A neutral gallium-site vacancy (site 2 of 3) in Al3Ga3InN7 (R3m) (42 atoms per supercell) was studied in optB86b-vdW, where its total spin moment per cell equals 3 μ_B and its largest atomic spin magnetic moment equals 0.495 μ_B. A neutral Cu vacancy in MnCu3Te4 (P-43m) (32-atom cell) was studied in HSE12, where its total spin moment per cell equals 9.836 μ_B and its largest atomic spin magnetic moment equals 4.108 μ_B. Within r²SCAN, a neutral hydrogen interstitial in Cs3H5Mn (I4/mcm) (36 atoms per supercell) is found to have a total spin moment per cell of 19 μ_B and a largest atomic spin magnetic moment of 3.694 μ_B. Substitutional thallium on the cadmium site (site 2 of 4) in Cd4S3Te (Pm) (substituted fraction x = 1/16) was studied in PBEsol+D3(BJ), where its total spin moment per cell equals 0.926 μ_B and its largest atomic spin magnetic moment equals 0.172 μ_B. A neutral Al vacancy (site 4 of 4) in InGaAl4P6 (P3m1) (48-atom cell) was studied in r²SCAN (remark: doubtful: the moment doesn't fit the electron count, so bands are partly filled on this k-mesh), where its total spin moment per cell equals 1.222 μ_B and its largest atomic spin magnetic moment equals 0.374 μ_B. Within BEEF-vdW, substitutional mercury on the sodium site in Cs2F6GaNa (R-3m) (substituted fraction x = 1/4) (remark: doubtful: the moment doesn't fit the electron count, so bands are partly filled on this k-mesh) is found to have a total spin moment per cell of 0.875 μ_B and a largest atomic spin magnetic moment of 0.402 μ_B. Substitutional arsenic on the selenium site (site 2 of 3) in In4SSe3 (P-6m2) (substituted fraction x = 1/18) was studied in r²SCAN+rVV10 (remark: doubtful), where its total spin moment per cell equals 0.115 μ_B and its largest atomic spin magnetic moment equals 0.036 μ_B. Within r²SCAN, a neutral silicon-site vacancy in Ba3Fe3O14Si2Ta (P321) (46 atoms per supercell) (remark: not the ground state) is found to have a total spin moment per cell of 28 μ_B and a largest atomic spin magnetic moment of 3.879 μ_B. A neutral Cr interstitial in TlCrC2O6 (R-3) (30-atom cell) was studied in r²SCAN, where its total spin moment per cell equals 15 μ_B. Substitutional copper on the calcium site in Br3Ca3P (Pm-3m) (Cu doping level: 4.76%) was studied in PBEsol (remark: doubtful: the moment doesn't fit the electron count, so bands are partly filled on this k-mesh), where its total spin moment per cell equals 0.674 μ_B and its largest atomic spin magnetic moment equals 0.275 μ_B. A neutral O vacancy in MnO2 (Fd-3m) (24-atom cell) was studied in r²SCAN+rVV10 (remark: not the ground state), where its total spin moment per cell equals 26 μ_B and its largest atomic spin magnetic moment equals 3.312 μ_B. A neutral tantalum-site vacancy in Bi2NaO6Ta (R3) (40 atoms per supercell) was studied in LDA (remark: doubtful), where its total spin moment per cell equals 0.000 μ_B and its largest atomic spin magnetic moment equals 0.000 μ_B. Within PBEsol, substitutional hafnium on the calcium site in cubic monocalcium silicate perovskite (substituted fraction x = 1/8) (remark: doubtful: the moment doesn't fit the electron count, so bands are partly filled on this k-mesh) is found to have a total spin moment per cell of 1.364 μ_B and a largest atomic spin magnetic moment of 0.697 μ_B. Ge substituting for N (site 3 of 3) in Y2C3N6 (C2/m) (1 in 18) was studied in r²SCAN, where its total spin moment per cell equals 1 μ_B and its largest atomic spin magnetic moment equals 0.086 μ_B. Substitutional phosphorus on the sulfur site (site 2 of 3) in Mg6S5Se (C2/m) (substituted fraction x = 1/20) was studied in r²SCAN, where its total spin moment per cell equals 1 μ_B and its largest atomic spin magnetic moment equals 0.452 μ_B. Substitutional phosphorus on the oxygen site in Ba2Na2O2S4U (P-1) (substituted fraction x = 1/6) was studied in r²SCAN, where its total spin moment per cell equals 1 μ_B and its largest atomic spin magnetic moment equals 1.212 μ_B. Within r²SCAN+rVV10, substitutional mercury on the lithium site (9-fold site) in hexagonal trilithium antimonide (Hg doping level: 4.17%) (remark: doubtful: the moment doesn't fit the electron count, so bands are partly filled on this k-mesh) is found to have a total spin moment per cell of 0.630 μ_B and a largest atomic spin magnetic moment of 0.085 μ_B. A neutral Si vacancy in Cu2MnSiS4 (I-42m) (32-atom cell) was studied in BEEF-vdW, where its total spin moment per cell equals 16 μ_B and its largest atomic spin magnetic moment equals 4.183 μ_B. Within AM05, a neutral indium interstitial in In7Ir3 (Im-3m) (40 atoms per supercell) (remark: doubtful) is found to have a total spin moment per cell of 0.348 μ_B and a largest atomic spin magnetic moment of 0.042 μ_B. A neutral iodine-site vacancy in Cl2I2Zr (P2/c) (30 atoms per supercell) was studied in N12, where its total spin moment per cell equals 1 μ_B and its largest atomic spin magnetic moment equals 0.360 μ_B. Within LDA, substitutional indium on the niobium site in ilmenite-type lithium metaniobate (substituted fraction x = 1/8) is found to have a total spin moment per cell of 2 μ_B and a largest atomic spin magnetic moment of 0.286 μ_B. A neutral iodine-site vacancy (next to 1 K, 3 Rb and 2 Tl) in I4KRb2Tl (P2/m) (32 atoms per supercell) was studied in r²SCAN, where its total spin moment per cell equals 1 μ_B and its largest atomic spin magnetic moment equals 0.163 μ_B. Substitutional zinc on the silicon site in reidite (zirconium(IV) silicate) (I41/a) (substituted fraction x = 1/8) was studied in r²SCAN+rVV10, where its total spin moment per cell equals 2 μ_B and its largest atomic spin magnetic moment equals 0.272 μ_B. Substitutional molybdenum on the selenium site in β-indium(II) selenide (P63/mmc) (substituted fraction x = 1/16) was studied in r²SCAN+rVV10, where its total spin moment per cell equals 2 μ_B and its largest atomic spin magnetic moment equals 1.734 μ_B. Within r²SCAN, a neutral Zn vacancy (next to 12 Zn) in VZn7 (Fm-3m) (32-atom cell) (remark: doubtful: two programs disagree under PBEsol) is found to have a total spin moment per cell of 2.462 μ_B and a largest atomic spin magnetic moment of 1.540 μ_B. Within HISS, Se substituting for O in CuRh2O4 (I41/amd) (1 in 16) is found to have a total spin moment per cell of 4 μ_B and a largest atomic spin magnetic moment of 0.812 μ_B. Ru substituting for Ta (3-fold site) in Ba5Ta4O15 (P-3m1) (1 in 4) was studied in r²SCAN+D3(BJ)-ATM, where its total spin moment per cell equals 3 μ_B and its largest atomic spin magnetic moment equals 1.524 μ_B. Neutral carbon on the boron site in B2C2Mg (Pnnm) (60 atoms per supercell) was studied in vdW-DF-cx (remark: doubtful: the moment doesn't fit the electron count, so bands are partly filled on this k-mesh), where its total spin moment per cell equals 0.555 μ_B and its largest atomic spin magnetic moment equals 0.086 μ_B. Substitutional rhenium on the indium site in orthorhombic indium(II) sulfide (substituted fraction x = 1/16) was studied in revM06, where its total spin moment per cell equals 2 μ_B and its largest atomic spin magnetic moment equals 1.856 μ_B. Substitutional lead on the aluminum site in a sheet of aluminium trichloride (substituted fraction x = 1/8) was studied in r²SCAN, where its total spin moment per cell equals 1 μ_B and its largest atomic spin magnetic moment equals 0.212 μ_B. Within PBEsol, substitutional vanadium on the aluminum site (next to 1 N) in Al6C3N2 (R-3m) (substituted fraction x = 1/24) (remark: doubtful: the moment doesn't fit the electron count, so bands are partly filled on this k-mesh) is found to have a total spin moment per cell of 2.128 μ_B and a largest atomic spin magnetic moment of 1.317 μ_B. Substitutional iron on the ruthenium site in LaO6RuSb (P312) (substituted fraction x = 1/6) was studied in r²SCAN+rVV10, where its total spin moment per cell equals 16 μ_B and its largest atomic spin magnetic moment equals 4.071 μ_B.